First-principles data

Within r²SCAN, YNi2Te3 (P21/m) is found to have a density of states at the Fermi energy including spin-orbit interaction of 0.76 per eV per atom.
IrSb (P63/mmc, no. 194) was studied in r²SCAN, where its ε_2 at 0.5 eV excluding the intraband (Drude) term equals 13, its ε_2 at 0.75 eV excluding the intraband (Drude) term equals 15, its ε_2 at 1 eV excluding the intraband (Drude) term equals 20, its ε_2 at 1.25 eV excluding the intraband (Drude) term equals 18, its ε_2 at 1.5 eV excluding the intraband (Drude) term equals 18 and its ε_2 at 2 eV excluding the intraband (Drude) term equals 12.
UTeO6 (P21/c) was studied in r²SCAN, where its m_h* at 23° from [101] equals 1.6 m_e, its hole effective mass along b equals 1.8 m_e and its m_h* at 13° from [10−1] equals 2.1 m_e.
Within r²SCAN + SOC, CeHf7O16 (P-1, no. 2) is found to have a spin-splitting energy ΔE (VB) of 0.00 meV, a valence-band linear Rashba/Dresselhaus spin-splitting coefficient of 0.00 eV Å, a conduction-band spin splitting of 0.00 meV and a spin-splitting strength α in the conduction band of 0.00 eV Å.